DFT results

Calculations on B₄PAsSb₂ (space group Pmm2) with rSCAN yield an electron effective mass of 0.33 electron masses.
With DFT-r2SCAN, we obtain for La₄IrZn₃ (space group P4/mmm) a density of states within about 0.2 eV of the Fermi level of 0.721 states/eV per atom.